Computed values

| crystal | symmetry | functional | remark | result |
|---|---|---|---|---|
| SrCa2LaIr | P4/mmm | r2SCAN | - | mean ε2 of the transitions between bands from 800 to 2500 nm 31.0; mean absorption of a small sphere in water from 700 to 1350 nm 7.2 μm² per μm³; mean absorption of a small sphere in water from 400 to 700 nm 34.4 μm² per μm³ |
| Ti2Ta2O9 | C2/m | r2SCAN | - | density 5.41 g/cm³; cohesive energy 7.08 eV/atom |
| Sc3ZrN3(101) slab | Cm | PBEsol | - | surface energy 1.56 J/m² |
| Zn(OH)2·H2O(10-11) slab | P31c | r2SCAN | may be polar | surface energy 0.35 J/m² |
| Se2O5 | P21/c | the Bethe-Salpeter equation (on r2SCAN's bands) | - | binding energy of the lowest singlet exciton by the Bethe-Salpeter equation 1.188 eV; height of the lowest singlet exciton above the lowest triplet 537.8 meV; best-polarised oscillator strength of the first bright exciton 2.3 per nm³; total oscillator strength of the first bright exciton 0.77 per nm³; separation of the lowest singlet from the first that isn't dark 0.000 meV; height of the first bright exciton above the lowest singlet 0.000 meV |
| GaHf2NbO8 | I-42m | PBEsol | - | net moment 0.00 μB per atom |
| ScAlO3 | R-3 | HSE06 | - | net moment 0.00 μB per atom |
| Sc2ZrN3 | P63/mmc | r2SCAN | - | density 5.33 g/cm³; energy above competing phases 57 meV/atom; cohesive energy 6.77 eV/atom; states at Fermi level 0.05 per eV per atom |